{"formula": "Cd2 K2 O1 Se2", "sg": "C2/m", "case": "+1.5% equibiaxial strain in (010)", "xc": "DFT-PBEsol", "energy difference ΔE with respect to the unstrained lattice [meV atom⁻¹]": 1.791, "direction-averaged in-plane stress σip (positive for tension) [GPa]": 0.757}
{"formula": "LuO2", "sg": "P-1", "xc": "DFT-HSE06", "density of states within about 0.2 eV of the Fermi energy [states/eV per atom]": 0.167}